{"compound": "CoO2", "space_group": "C2/m", "method": "HSE", "calculated least direct gap [eV]": 2.75}